DFT results

With r2SCAN, we obtain for Hf3Si2 in P4/mbm a lattice constant a of 7.005 Å and a lattice constant c of 3.655 Å. When it is measured, a = 7 Å (U3Si2 type).
Calculations on Ta_{Mo} (next to 5 S and 1 Se) in Mo2S7SeV2 in P1 (1 in 4) with r²SCAN+D3(BJ) yield a lattice constant a of 3.206 Å, a lattice constant b of 5.572 Å, a lattice constant c of 12.57 Å, a mean distance from the doped site to its 6 nearest neighbours of 2.447 Å and a change in volume per atom of 1.973 %.
With HSE06, we obtain for Cd_{Si} in pyrite-type N2Si (1 in 16) a lattice constant a of 4.466 Å, a mean distance from the doped site to its 6 nearest neighbours of 2.093 Å and a change in volume per atom of 3.070 %.
Calculations on NbRuPt2 in P4/mmm with r2SCAN yield a lattice constant a of 3.863 Å and a lattice constant c of 4.058 Å.
Calculations on ZrGeO4 (zirconium germanate) in P2_1/c with r2SCAN yield a lattice constant a of 5.520 Å, a lattice constant b of 4.664 Å, a lattice constant c of 5.499 Å, a density of 5.725 g/cm³, a mean distance to the nearest neighbour of 1.921 Å and a β of the conventional cell of 111.0 °.
Calculations on Ti_{Sn} in A15 SnV3 in Pm-3n (25% Ti) with r2SCAN yield a lattice constant a of 4.915 Å, a mean distance from the doped site to its 12 nearest neighbours of 2.680 Å and a change in volume per atom of -1.243 %.
Calculations on AlPd6Sn2 in P-62m with r2SCAN yield a lattice constant a of 7.019 Å and a lattice constant c of 3.436 Å.
With r2SCAN, we obtain for Cd_{La} (6-fold site) in La4O12Ti3 in R-3 (1 in 8) a lattice constant a of 5.542 Å, a lattice constant c of 26.32 Å, a mean distance from the doped site to its 6 nearest neighbours of 2.365 Å and a change in volume per atom of -0.310 %.
Calculations on Hg2Zn3Se4Te in Cm with r2SCAN yield a lattice constant a of 7.289 Å, a lattice constant b of 4.215 Å, a lattice constant c of 17.48 Å, a density of 6.501 g/cm³, a mean distance to the nearest neighbour of 2.539 Å and a mean distance from Se to its 4 nearest neighbours of 2.581 Å.
Calculations on Cr_{P} in chalcopyrite-type CuN2P (1 in 8) with HSE06 yield a lattice constant a of 4.481 Å, a lattice constant c of 7.779 Å, a mean distance from the doped site to its 4 nearest neighbours of 1.814 Å and a change in volume per atom of 1.638 %.
Calculations on As_{O} (site 1 of 5) in BaMgO7Te2 in Ama2 (1 in 28) with HSE06 yield a lattice constant a of 5.636 Å, a lattice constant b of 15.77 Å, a lattice constant c of 7.307 Å, a mean distance from the doped site to its 2 nearest neighbours of 2.547 Å and a change in volume per atom of 3.824 %.
With r2SCAN, we obtain for Mo2NbSi6 in C222 a lattice constant a of 4.683 Å, a lattice constant b of 8.051 Å and a lattice constant c of 6.538 Å.